Formula; Symmetry; Functional; Shear modulus (Hill average) [GPa]; Young's modulus (Hill average) [GPa]; Poisson's ratio (Hill average); Longitudinal speed of sound in a polycrystal [km/s]; Transverse speed of sound in a polycrystal [km/s]; Elastic Debye temperature [K]
AuCdGaTe3; Cm; MACE-MPA-0 (machine-learned potential); 12.46; 33.82; 0.357; 2.968; 1.398; 145.9